Calculated properties

SnBi8Y7Ca8Se32 [C2/m] by HSEsol -> ΔEf -1.44 eV atom⁻¹
ordered Mg0.5Hg0.5Te [I-42d] by r²SCAN -> electronic part of the relative permittivity at the r²SCAN level 7.67